DFT results

Compound  Space group  Case  Theory  Remark  Result
gaseous tetraisopropoxozirconium (Zr(OiPr)4)  -  Zr atom (bonded to 4 O), gas phase, single molecule  r2SCAN on r2SCAN+rVV10 geometries  -  ground-state partial charge on Zr from Bader analysis 2.60 e; final-state Bader charge of Zr, including the core-hole charge 2.64 e
Ru(0001)-(2×2) with 0.25 ML of O in hcp sites  -  Zr atom (bonded to 4 Cl, and to O and Ru of the surface) of intact adsorbed ZrCl4, θ = 0.99 nm⁻²  r2SCAN on r2SCAN+rVV10 geometries  -  ground-state partial charge on Zr from Bader analysis 2.31 e; final-state Bader charge of Zr, including the core-hole charge 2.02 e; number of electrons gained by the adsorbate on core-hole formation from Bader analysis, which overestimates the charge transfer 1.09
clean ZrN(100)  -  surface Zr atom (bonded to 5 N; 0.1 Å below the surface's top heavy atom; one of 13 alike)  r2SCAN on r2SCAN+rVV10 geometries  -  ground-state partial charge on Zr from Bader analysis 1.98 e; final-state Bader charge of Zr, including the core-hole charge 1.60 e
baddeleyite (zirconia)  -  complex of O-site Cl and interstitial H, net charge 0, at the O lattice position having 3 Zr atoms 2.05 to 2.16 Å away  r²SCAN  -  Bader effective charge of an individual Zr atom at a distance of 2.0 Å from the defect center 2.52 e; Bader effective charge of an individual Zr atom at a distance of 2.1 Å from the defect center 2.61 e; Bader effective charge of an individual O atom at a distance of 2.4 Å from the defect center -1.35 e; Bader effective charge of an individual Zr atom at a distance of 2.6 Å from the defect center 2.59 e; mean QTAIM charge q(O) of 2 atoms 2.7 Å from the centre of the defect -1.30 e; mean QTAIM charge q(O) of 2 atoms 3.0 Å from the centre of the defect -1.29 e
boron nitride (BN)  F-43m  substitutional Zr solute on the B site at a coherent (111) twin boundary, rotation-type twin, total supercell charge +1  r²SCAN  -  zirconium Bader net charge at the nearest site to the fault plane 2.26 e; distance between zirconium and its closest atom, for Zr on the site nearest the fault plane 1.899 Å; zirconium Bader net charge away from the fault (bulk-like site) 2.26 e; dNN(Zr) far from the fault 1.906 Å
copper (Cu)  Fm-3m  Zr_Cu at the unstable stacking fault along the 1/6[11-2] slip path on (111)  r²SCAN  -  zirconium Bader net charge at the nearest site to the fault plane 1.52 e; distance between zirconium and its closest atom, for Zr on the site nearest the fault plane 2.594 Å; zirconium Bader net charge away from the fault (bulk-like site) 1.51 e; dNN(Zr) far from the fault 2.618 Å; relaxation volume far from the fault 11.9 Å^3
HfZrO4  Pc  S on O's site, polar orthorhombic phase, Hf and Zr in alternate (001) planes, charge 0, on the O site with 2 Hf at 2.04 to 2.14 Å and 1 Zr at 2.17 Å  r²SCAN  -  Bader effective charge of an individual Zr atom at a distance of 3.0 Å from the defect center 2.66 e; mean QTAIM charge q(O) of 2 atoms 3.1 Å from the centre of the defect -1.35 e; mean QTAIM charge q(O) of 2 atoms 3.2 Å from the centre of the defect -1.32 e; Bader effective charge of an individual O atom at a distance of 3.9 Å from the defect center -1.34 e; Bader effective charge of an individual O atom at a distance of 4.1 Å from the defect center -1.34 e; Bader effective charge of an individual O atom at a distance of 4.2 Å from the defect center -1.33 e
Zr interstitial in a-TaN  -  initial guess: largest voids, structure relaxed, mean across sites  r²SCAN  a learned potential made the glass  QB(Zr) at the TS of the lowest-Ea hop 1.76 e; VB(Zr) at the TS of the lowest-Ea hop 13.3 Å^3; Zr magnetic moment at the saddle point of the easiest hop 0.0 Bohr magnetons; minimum Zr–neighbour separation at the saddle point of the most facile hop 2.13 Å
amorphous Si3N4 with 4.3 NH2 and 4.3 NH per nm²  -  Zr atom (bonded to 4 Cl, and to 2 N of the surface) of intact adsorbed ZrCl4, coverage 0.86 per nm²  r2SCAN on r2SCAN+rVV10 geometries  one small patch, and a learned potential made the glass; the surface is metastable, as it has a lower form; less sure, as electrons probably drifted into a level that the hole pulls down  final-state Bader charge of Zr, including the core-hole charge 2.31 e; number of electrons gained by the adsorbate on core-hole formation from Bader analysis, which overestimates the charge transfer 0.40
p(2×2) asymmetric-dimer reconstruction of clean Si(100)  -  Zr atom (in Cl2Zr; bonded to 2 Cl, and to 3 Si of the surface) of reacted ZrCl4 (split into Cl2Zr (on Si) and 2 × Cl (on Si)), θ = 0.85 nm⁻²  r2SCAN on r2SCAN+rVV10 geometries  other products may be lower  ground-state partial charge on Zr from Bader analysis 1.88 e
one Zr atom on a perfect, vacancy-free 1H-WS2 ML sheet (freestanding)  -  where the atom settles on the sheet  r2SCAN+rVV10  -  Bader charge of Zr 1.09 e; Hirshfeld moment on Zr 2.11 Bohr magnetons; net magnetic moment (spin) 4 Bohr magnetons; shortest Zr-S distance 2.48 Å; shortest Zr-W distance 3.21 Å
an extra Zr atom in amorphous WN  -  relaxed from the largest voids, mean over sites  r²SCAN  a learned potential made the glass  net Bader charge on Zr in the relaxed resting position 2.08 e; Zr Bader volume at the local minimum 11.9 Å^3; local magnetic moment of Zr in the relaxed position 0.0 Bohr magnetons; nearest-neighbour distance from Zr at its equilibrium position 2.14 Å